DFT results

According to r2SCAN meta-GGA, Si at the Σ7 (321)[-111] symmetric tilt grain boundary in bcc Mo (substituting on the most open Mo site, one solute atom per 0.93 nm²) (remark: this method missed its lab check) has a solute segregation energy, referenced to a substitutional site in bulk Mo (negative values favour segregation) of 0.04 eV.